Computed values

1. CuPt-ordered GaAlAs$_2$, uniaxially strained by +0.75% along [0001]: PBEsol computed lowest direct bandgap 0.790 eV
2. ZnCd3Te4 [P-43m], -2.4% uniaxial strain along [110]: HSE03 computed lowest direct bandgap 1.626 eV